Relaxed structures from a DFT study of the gas-phase oxidative addition Cu(hfac) + SiH2Cl2 → CuH(SiHCl2)(hfac); hfac: hexafluoroacetylacetonate

They can include metastable forms and fragments. Learned potentials proposed many of the starting structures.

A free molecule (5 C, 2 Cl, 1 Cu, 6 F, 3 H, 2 O and 1 Si atoms, triplet), relaxed in ωB97X-D3(BJ):
20
pbc="F F F"
Cu -1.963 -0.847 0.358
Cl -3.645 0.216 -1.093
Si -2.382 1.353 -2.341
H -1.635 0.374 -3.164
Cl -3.675 2.342 -3.595
H -3.007 -1.761 0.95
O -0.728 0.42 -0.55
C 0.504 0.59 -0.293
C 1.275 -0.087 0.639
H 2.327 0.166 0.745
C 0.725 -1.105 1.454
O -0.449 -1.521 1.478
C 1.656 -1.828 2.462
F 1.696 -3.138 2.184
F 1.188 -1.672 3.707
F 2.914 -1.358 2.429
C 1.16 1.702 -1.14
F 0.973 1.455 -2.449
F 0.59 2.885 -0.859
F 2.476 1.813 -0.924

The reactants' complex (5 C, 2 Cl, 1 Cu, 6 F, 3 H, 2 O and 1 Si atoms, singlet), relaxed in ωB97X-D3(BJ):
20
pbc="F F F"
Cu -1.714 -0.336 0.805
O -0.548 0.22 -0.763
C 0.701 0.231 -0.644
C 1.485 -0.098 0.472
H 2.565 -0.022 0.38
C 0.953 -0.52 1.703
O -0.245 -0.682 2.039
C 1.944 -0.856 2.846
F 1.84 -2.155 3.174
F 1.657 -0.126 3.935
F 3.226 -0.618 2.521
C 1.423 0.685 -1.937
F 2.761 0.668 -1.835
F 1.079 -0.115 -2.96
F 1.052 1.938 -2.252
Cl -3.909 -0.261 0.35
Si -3.472 0.395 -1.598
H -2.801 1.692 -1.47
H -2.728 -0.684 -2.254
Cl -5.271 0.643 -2.511
